Simulation summary

vdW-DF2 gives substitutional Li on the Zn site (Li_Zn) (site 1 of 3) in monoclinic ordered Mg0.5Zn0.5S0.5Se0.5 (No. 8) (substituted fraction x = 1/9) (remark: doubtful: it includes the strain energy of another functional's geometry) a substitution energy of -0.06 eV.

PBEsol gives a neutral Ge vacancy in W3MoGe2Si6 (C2/m) (36-atom cell) a density of states within about 0.4 eV of the Fermi level of 0.303 states/eV per atom.